Calculated properties

formula; symmetry; case; method; remark; result
As1 In4 P2 Sb1; P4̄m2; substitutional tellurium impurity at the antimony site, 1 out of 4; r²SCAN; -; calculated energy gap between occupied and unoccupied states 0.000 eV
As3 Ga7 P3 Sb1; Cm; neutral phosphorus-site vacancy (site 3 of 3), 42 atoms/cell; r²SCAN; -; calculated energy gap between occupied and unoccupied states 0.000 eV
Al2SSe2; I41md; P substituting for S, 1 in 6; LDA; -; calculated energy gap between occupied and unoccupied states 0.267 eV
As1 Ga4 In3 Sb6; Cm; neutral indium-on-antimony antisite defect (site 3 of 6), 42 atoms/cell; vdW-DF3-opt2; -; calculated energy gap between occupied and unoccupied states 0.000 eV
Sc5Al3N8; R-3m; C substituting for N (site 3 of 4), 12.5% C; SOGGA; -; calculated energy gap between occupied and unoccupied states 0.000 eV
I6 Mn2 Pb1; C2/m; neutral lead-on-iodine antisite defect (next to 1 Mn and 2 Pb), 36 atoms/cell; rVV10; -; calculated energy gap between occupied and unoccupied states 0.337 eV
As1 Br2 Pb4 Sb1; P2/m; substitutional iodine impurity at the bromine site (site 2 of 2), 1 out of 8; HSE06; -; calculated energy gap between occupied and unoccupied states 0.000 eV
Al2 P2 Sr1; P6₃/mmc; substitutional gallium impurity at the aluminum site, 1 out of 12; PBEsol; -; calculated energy gap between occupied and unoccupied states 0.000 eV
Cs2ReFBr5; I4mm; neutral Br vacancy (site 1 of 2), 36-atom cell; HSE12; not the ground state; "calculated energy gap between occupied and unoccupied states 2.011 eV; net spin magnetization integrated over the cell 13 μB; highest spin moment of any atom 3.470 μB"
Mn1 O4 Ti1; P2/c; neutral manganese-site vacancy, 24 atoms/cell; LDA; not the ground state; calculated energy gap between occupied and unoccupied states 0.000 eV
Ga1 In3 Sb4; P4̄m2; neutral native antimony interstitial, 32 atoms/cell; HSE06; -; calculated energy gap between occupied and unoccupied states 0.000 eV
Ag1 Cu3 In4 Te8; P1; substitutional nickel impurity at the copper site (site 1 of 3), 1 out of 6; r²SCAN; -; calculated energy gap between occupied and unoccupied states 0.179 eV
cubic BAs; F-43m; Pt substituting for B, 1 in 27; AM05; -; calculated energy gap between occupied and unoccupied states 0.000 eV
As1 F6 H2 Li1 O1; Imma; substitutional magnesium impurity at the lithium site, 1 out of 4; DD-RSH-CAM; -; "calculated energy gap between occupied and unoccupied states 5.574 eV; net spin magnetization integrated over the cell 1 μB; highest spin moment of any atom 0.271 μB"
Ag1 La2 O1 P2; C2/m; -; WC; -; calculated energy gap between occupied and unoccupied states 0.059 eV
Al1 Na1 O6 Pb2; R3; neutral sodium-on-aluminum antisite defect, 40 atoms/cell; DD-r2SCANH; -; "calculated energy gap between occupied and unoccupied states 1.925 eV; net spin magnetization integrated over the cell 2 μB; highest spin moment of any atom 0.553 μB"